Calculated properties

compound & case & method & remark & result \\
\hline
nitrided SiO$_{2}$ film on a 4H-SiC(11$\bar{2}$0) substrate & interstitial H (charge -1; 3.5 Å into the amorphous SiO2 from the interface; nearest its centre are H at 0.0 Å, Si at 1.5 Å and O at 2.2 Å) in a stack & PBEsol on HSE06 geometries & atoms' shifts narrowly missed their lab check; one small model of the interface & defect-induced O 1s BE shift without final-state effects (one atom 3.2 Å from the defect center, lower signed value of the 2 site types there) -1.72 eV; initial-state O 1s core-electron binding energy shift (ΔCEBE) induced by the defect on one atom lying 3.2 Å from its centre, the higher in value of 2 classes at that radius -0.81 eV; initial-state shift in the 1s binding energy of one oxygen atom caused by the defect centered 3.3 Å away -0.59 eV; initial-state shift in the 1s binding energy of one oxygen atom caused by the defect centered 3.4 Å away -0.37 eV; initial-state shift in the 1s binding energy of one oxygen atom caused by the defect centered 3.5 Å away -0.49 eV; initial-state shift in the 2p binding energy of one silicon atom caused by the defect centered 3.6 Å away -0.61 eV \\
all-amorphous Al$_{2}$O$_{3}$-on-InGaZn$_{4}$O$_{7}$ stack & O vacancy with added S (charge +6; 0.9 Å into the amorphous Al2O3 from the interface; nearest its centre are S at 0.0 Å, O at 1.5 Å and O at 1.5 Å) in a stack & PBEsol on HSE06 geometries & atoms' shifts narrowly missed their lab check; one small model of the interface; includes a wider rearrangement of the stack; an unsure alignment; atoms move off their sites; the passivant doesn't stay bonded at the defect & initial-state shift in the 1s binding energy of one oxygen atom caused by the defect centered 3.5 Å away 1.36 eV; initial-state shift in the 2p binding energy of one zinc atom caused by the defect centered 3.5 Å away 0.83 eV; initial-state shift in the 2p binding energy of one gallium atom caused by the defect centered 3.6 Å away 0.69 eV; initial-state shift in the 1s binding energy of one oxygen atom caused by the defect centered 3.6 Å away 1.34 eV \\
bilayer model 2 of a-SiO$_{2}$ on top of a-InGaZnO$_{4}$ & O vacancy with added 2 F (charge 0; 5.3 Å into the amorphous SiO2 from the interface; nearest its centre are O at 1.4 Å, Si at 1.9 Å and O at 2.0 Å) in a stack & PBEsol on HSE06 geometries & atoms' shifts narrowly missed their lab check; one small model of the interface & initial-state shift in the 1s binding energy of one oxygen atom caused by the defect centered 1.4 Å away 0.26 eV; initial-state shift in the 2p binding energy of one silicon atom caused by the defect centered 1.9 Å away 0.18 eV; initial-state shift in the 1s binding energy of one oxygen atom caused by the defect centered 2.0 Å away 0.14 eV; initial-state shift in the 2p binding energy of one silicon atom caused by the defect centered 2.2 Å away 0.11 eV; initial-state shift in the 1s binding energy of one oxygen atom caused by the defect centered 2.3 Å away 0.35 eV; initial-state shift in the 1s binding energy of one oxygen atom caused by the defect centered 2.6 Å away 0.20 eV \\
SiO$_{2}$/GaN (polar faces) & interstitial H (charge +1; 0.1 Å into the amorphous SiO2 from the interface at the N face (000-1) of GaN; nearest its centre are H at 0.0 Å, N at 1.0 Å and O at 2.3 Å) in a stack & PBEsol on HSE06 geometries & atoms' shifts narrowly missed their lab check; one small model of the interface & initial-state shift in the 1s binding energy of one oxygen atom caused by the defect centered 2.7 Å away 1.06 eV; initial-state shift in the 2p binding energy of one silicon atom caused by the defect centered 3.1 Å away 0.12 eV; initial-state shift in the 1s binding energy of one oxygen atom caused by the defect centered 3.1 Å away 1.02 eV; initial-state shift in the 2p binding energy of one silicon atom caused by the defect centered 3.2 Å away 0.17 eV; initial-state shift in the 1s binding energy of one nitrogen atom caused by the defect centered 3.2 Å away 0.18 eV; initial-state shift in the 1s binding energy of one oxygen atom caused by the defect centered 3.3 Å away 0.20 eV \\
Si$_{2}$N$_{2}$O on (001) silicon & Si dangling bond (backed by two N and one O) with added F (charge 0; 3.2 Å into the amorphous Si2N2O from the interface; nearest its centre are F at 0.8 Å, Si at 0.8 Å and O at 1.9 Å) in a stack & PBEsol on HSE06 geometries & atoms' shifts narrowly missed their lab check; one small model of the interface & initial-state shift in the 1s binding energy of one oxygen atom caused by the defect centered 3.0 Å away -0.28 eV; initial-state shift in the 1s binding energy of one oxygen atom caused by the defect centered 3.1 Å away 0.00 eV; defect-induced Si 2p BE shift without final-state effects (one atom 3.1 Å from the defect center, lower signed value of the 2 site types there) -0.03 eV; initial-state Si 2p core-electron binding energy shift (ΔCEBE) induced by the defect on one atom lying 3.1 Å from its centre, the higher in value of 2 classes at that radius 0.05 eV; initial-state shift in the 2p binding energy of one silicon atom caused by the defect centered 3.2 Å away 0.02 eV; initial-state shift in the 2p binding energy of one silicon atom caused by the defect centered 3.4 Å away 0.12 eV \\
amorphous Al2O3 on amorphous InGaZnO4 & N on O's site with added H (charge +5; spin moment 1 μB; 3.7 Å into the amorphous InGaZnO4 from the interface; nearest its centre are O at 0.7 Å, H at 1.0 Å and N at 1.0 Å) in a stack & PBEsol on HSE06 geometries & atoms' shifts narrowly missed their lab check; one small model of the interface; includes a wider rearrangement of the stack; an unsure alignment; atoms move off their sites & defect-induced O 1s BE shift without final-state effects (one atom 3.6 Å from the defect center, lower signed value of the 2 site types there) 0.67 eV; initial-state O 1s core-electron binding energy shift (ΔCEBE) induced by the defect on one atom lying 3.6 Å from its centre, the higher in value of 2 classes at that radius 0.78 eV; initial-state shift in the 3d binding energy of one indium atom caused by the defect centered 3.6 Å away 0.60 eV; initial-state shift in the 2p binding energy of one zinc atom caused by the defect centered 3.6 Å away 0.65 eV; initial-state shift in the 2p binding energy of one gallium atom caused by the defect centered 3.7 Å away 0.71 eV \\
o-Hf$_{0.5}$Zr$_{0.5}$O$_{2}$(100)/a-SiO$_{2}$ heterostructure & O vacancy with added N (charge +3; spin moment 2 μB; 0.1 Å into the orthorhombic Hf0.5Zr0.5O2 from the interface; nearest its centre are N at 0.0 Å, O at 1.2 Å and Hf at 2.2 Å) in a stack & PBEsol on HSE06 geometries & atoms' shifts narrowly missed their lab check; one small model of the interface; the alloy is an ordered stand-in; includes a wider rearrangement of the stack; atoms move off their sites & initial-state shift in the 1s binding energy of one oxygen atom caused by the defect centered 1.2 Å away 3.77 eV; initial-state shift in the 4f binding energy of one hafnium atom caused by the defect centered 2.2 Å away 0.75 eV; initial-state shift in the 3d binding energy of one zirconium atom caused by the defect centered 2.5 Å away 0.80 eV; initial-state shift in the 1s binding energy of one oxygen atom caused by the defect centered 2.6 Å away 0.90 eV; initial-state shift in the 1s binding energy of one oxygen atom caused by the defect centered 2.7 Å away 0.80 eV; initial-state shift in the 1s binding energy of one oxygen atom caused by the defect centered 2.8 Å away 1.41 eV \\
Al$_{2}$O$_{3}$ on (0001) GaN & O vacancy with added 2 F (charge 0; 0.7 Å into the amorphous Al2O3 from the interface at the Ga face (0001) of GaN; nearest its centre are F at 0.9 Å, F at 1.4 Å and Ga at 1.8 Å) in a stack & PBEsol on HSE06 geometries & atoms' shifts narrowly missed their lab check; one small model of the interface; the glass has partly ordered & initial-state shift in the 1s binding energy of one oxygen atom caused by the defect centered 3.3 Å away -0.08 eV; defect-induced O 1s BE shift without final-state effects (one atom 3.5 Å from the defect center, lower signed value of the 2 site types there) -0.28 eV; initial-state O 1s core-electron binding energy shift (ΔCEBE) induced by the defect on one atom lying 3.5 Å from its centre, the higher in value of 2 classes at that radius -0.10 eV; initial-state shift in the 2p binding energy of one gallium atom caused by the defect centered 3.5 Å away -0.06 eV; initial-state shift in the 2p binding energy of one gallium atom caused by the defect centered 3.9 Å away -0.02 eV; initial-state shift in the 1s binding energy of one oxygen atom caused by the defect centered 3.9 Å away 0.03 eV \\
amorphous Al2O3 on SnO(001) & regular Sn-Al bond with added H (charge +1; 0.3 Å into the SnO from the interface; nearest its centre are Al at 1.3 Å, O at 1.7 Å and H at 1.8 Å) in a stack & PBEsol on HSE06+D3(BJ) geometries & atoms' shifts narrowly missed their lab check; one small model of the interface; the passivant doesn't stay bonded at the defect; the named bond stays whole, and another breaks & initial-state O 1s core-electron binding energy shift (ΔCEBE) induced by the defect on one atom lying 2.9 Å from its centre, the higher in value of 2 classes at that radius 0.36 eV; defect-induced initial-state O 1s binding-energy shift averaged over 2 atoms 3.3 Å from the defect center 0.08 eV; initial-state shift in the 3d binding energy of one tin atom caused by the defect centered 3.3 Å away 0.13 eV; initial-state shift in the 2p binding energy of one aluminum atom caused by the defect centered 3.3 Å away 0.47 eV; initial-state shift in the 2p binding energy of one aluminum atom caused by the defect centered 3.6 Å away 0.51 eV; initial-state shift in the 2p binding energy of one aluminum atom caused by the defect centered 3.7 Å away 0.27 eV \\
amorphous HfO2 on amorphous In2O3 & O vacancy with 2 N in place of 2 O beside it (charge +3; spin moment 1 μB; 1.0 Å into the amorphous In2O3 from the interface; nearest its centre are O at 1.7 Å, In at 1.8 Å and Hf at 2.2 Å) in a stack & PBEsol on HSE06 geometries & atoms' shifts narrowly missed their lab check; one small model of the interface; includes a wider rearrangement of the stack; an unsure alignment; atoms move off their sites; the defect has rebonded away from its first site & initial-state shift in the 1s binding energy of one oxygen atom caused by the defect centered 1.7 Å away 0.27 eV; initial-state shift in the 3d binding energy of one indium atom caused by the defect centered 1.8 Å away 0.61 eV; initial-state shift in the 4f binding energy of one hafnium atom caused by the defect centered 2.2 Å away -0.04 eV; defect-induced O 1s BE shift without final-state effects (one atom 2.3 Å from the defect center, lower signed value of the 2 site types there) 0.32 eV; initial-state O 1s core-electron binding energy shift (ΔCEBE) induced by the defect on one atom lying 2.3 Å from its centre, the higher in value of 2 classes at that radius 0.84 eV; initial-state shift in the 3d binding energy of one indium atom caused by the defect centered 2.6 Å away 0.52 eV \\